Computed values

With PET-OMat-S (machine-learned potential), we obtain for Al₂PdFe₂B₂ (Cmmm, #65) (ε_biax = -2.4% in the (001) plane) a strain-induced change in total energy of 12.37 meV/atom and an average of the two in-plane principal stresses (tension taken as positive) of -8.172 GPa.